According to MACE-MPA-0 (machine-learned potential), Y3Ni2Si2(100) surface (Immm) (d_slab = 4.0 Å) has a surface formation energy of 1.4 J m⁻². According to MACE-MPA-0 (machine-learned potential), Ti4TaN4(100) surface (I4/m) (d_slab = 6.6 Å) has a surface formation energy of 2.0 J m⁻². According to r2SCAN meta-GGA, NbIr4Al5(101) surface (P4/mmm) (d_slab = 8.7 Å) has a surface formation energy of 2.7 J m⁻². At the HSE06 hybrid DFT level, PdAu2Al6(001) surface (Immm) (d_slab = 12.6 Å) (remark: doubtful: it includes the strain energy of another functional's geometry) shows a surface formation energy of 1.3 J m⁻². According to r2SCAN meta-GGA, RbInP(010) surface (C2/m) (d_slab = 10.4 Å) has a surface formation energy of 0.5 J m⁻². At the optB88-vdW level, Ni3AsS(010) surface (Pmc21) (d_slab = 12.9 Å) (remark: doubtful: it includes the strain energy of another functional's geometry) shows a surface formation energy of 0.9 J m⁻². At the HSE06 hybrid DFT level, TiAgIn(100) surface (C2/m) (d_slab = 14.3 Å) (remark: doubtful: it includes the strain energy of another functional's geometry) shows a surface formation energy of 1.1 J m⁻². At the HSE06 hybrid DFT level, La3Ni2N3P2(100) surface (I4/mmm) (d_slab = 7.5 Å) (remark: doubtful: it includes the strain energy of another functional's geometry) shows a surface formation energy of 1.4 J m⁻². According to r2SCAN+rVV10, Ba3Au(110) surface (Cmcm) (d_slab = 12.6 Å) has a surface formation energy of 0.5 J m⁻². According to PET-OMat-S (machine-learned potential), TiPtCuAl(110) surface (F-43m) (d_slab = 4.3 Å) has a surface formation energy of 1.6 J m⁻². At the HISS level, Mg2Pd5Al(100) surface (Pbam) (d_slab = 8.1 Å) (remark: doubtful: it includes the strain energy of another functional's geometry) shows a surface formation energy of 1.5 J m⁻². At the SevenNet-0 (machine-learned potential) level, CsRhSe2(11-20) surface (P-3m1) (d_slab = 7.7 Å) shows a surface formation energy of 0.1 J m⁻². According to DFT (PBEsol), WRhPt3Ni(010) surface (Cmcm) (d_slab = 14.0 Å) has a surface formation energy of 1.7 J m⁻². At the EAM (force field) level, the (101) surface of W2Co (I4/mcm) (7.4 Å film) shows a surface formation energy of 2.7 J m⁻². According to HSE06 hybrid DFT, CrPd4Au4(110) surface (I4/mmm) (d_slab = 11.9 Å) (remark: not the ground state; doubtful: it includes the strain energy of another functional's geometry) has a surface formation energy of 1.0 J m⁻². At the N12 level, YRhSb(110) surface (F-43m) (d_slab = 11.4 Å) shows a surface formation energy of 1.1 J m⁻². According to PET-OMat-S (machine-learned potential), the (100) surface of Ag2Al (C2/m) (14.8 Å film) has a surface formation energy of 0.9 J m⁻². According to DFT (PBEsol), TaTi2O6(001) surface (P42/mnm) (d_slab = 4.5 Å) has a surface formation energy of 1.6 J m⁻². According to HSE06 hybrid DFT, CdTe(010) surface (Pnma) (d_slab = 9.5 Å) has a surface formation energy of 0.2 J m⁻². According to HSEsol, BaAg2GaGe(100) surface (P4/nmm) (d_slab = 4.5 Å) (remark: doubtful: it includes the strain energy of another functional's geometry) has a surface formation energy of 0.8 J m⁻². According to r2SCAN+D4, AgGa2AsSe2(100) surface (I-4m2) (d_slab = 10.0 Å) has a surface formation energy of 0.6 J m⁻². According to DFT-LDA, Cs2ScCoBr6(10-10) surface (P-3m1) (d_slab = 13.1 Å) (remark: doubtful: it includes the strain energy of another functional's geometry) has a surface formation energy of 0.2 J m⁻². According to r2SCAN meta-GGA, Ti4CrPd3(110) surface (P4/mmm) (d_slab = 6.2 Å) (remark: doubtful) has a surface formation energy of 1.7 J m⁻². At the r2SCAN meta-GGA level, ZnSe(100) surface (Pmmn) (d_slab = 4.0 Å) shows a surface formation energy of 0.3 J m⁻². When ZnSe (F-43m) is measured, the surface energy is 0.6 J/m² ((110) face, fracture energy, fracture experiments). According to DFT (PBEsol), W4AlSe8(001) surface (F-43m) (d_slab = 15.2 Å) has a surface formation energy of 0.4 J m⁻². At the DFT-LDA level, TaTcIrAl(110) surface (F-43m) (d_slab = 10.9 Å) (remark: doubtful: it includes the strain energy of another functional's geometry) shows a surface formation energy of 3.0 J m⁻². According to DFT (PBEsol), HfZr2TiN4(11-20) surface (P-6m2) (d_slab = 6.2 Å) has a surface formation energy of 2.7 J m⁻². At the PET-OMat-S (machine-learned potential) level, the (010) surface of WAlO4 (Cmmm) (13.3 Å film) shows a surface formation energy of 0.7 J m⁻². According to DFT (PBEsol), the (100) surface of CaCu2Al2 (I4/mmm) (6.2 Å film) has a surface formation energy of 1.2 J m⁻². According to DFT-LDA, the (11-20) surface of wurtzite GaP (P63mc) (7.7 Å film) (remark: doubtful: it includes the strain energy of another functional's geometry) has a surface formation energy of 0.9 J m⁻². In experiments on GaP (zinc-blende, F-43m), the surface energy is 1.9 J/m² ((110) face). According to PET-OMat-S (machine-learned potential), Tm2Pd2In(100) surface (P4/mbm) (d_slab = 3.8 Å) has a surface formation energy of 1.2 J m⁻². At the DFT (PBEsol) level, In2Ga3As3Sb2(100) surface (Imm2) (d_slab = 8.5 Å) shows a surface formation energy of 0.5 J m⁻².